{"compound": "fully OH-terminated Si(111) surface", "system": "one impact of a neutral 25 eV Ar atom, θ_i = 0°, aimed at a spot 0.1 Å from the highest-lying Si atom, trajectory line 0.70 Å from H lying 2.1 Å above the top and 0.18 Å from O lying 1.7 Å above the top, T = 0 K, depth counted down from the host's highest atom, negative above it", "method": "r2SCAN molecular dynamics", "remark": "one trajectory, not a mean", "gain in potential energy (at 82.7 fs) [eV]": 13.81, "gain in potential energy (at 123.3 fs) [eV]": 15.80, "gain in potential energy (at 164 fs) [eV]": 13.12, "gain in potential energy (at 205.1 fs) [eV]": 12.40, "gain in potential energy (at 245.4 fs) [eV]": 11.94, "gain in potential energy (at 286.1 fs) [eV]": 10.84}
{"compound": "bare m-HfO2(-111) surface", "system": "one impact of a neutral 25 eV C atom, normal incidence, impact parameters 0.80 Å to O (1.2 Å deep) and 1.59 Å to Hf (1.2 Å deep), slab at 0 K, depth measured from the topmost host atom, positive inward", "method": "r2SCAN molecular dynamics", "remark": "the total energy wasn't well conserved; one trajectory, not a mean", "gain in potential energy (at 17.5 fs) [eV]": 9.16, "gain in potential energy (at 20.3 fs) [eV]": 5.29, "gain in potential energy (at 38.9 fs) [eV]": 8.65, "gain in potential energy (at 73 fs) [eV]": 15.32, "gain in potential energy (at 109 fs) [eV]": 12.53, "gain in potential energy (at 203.5 fs) [eV]": 10.04}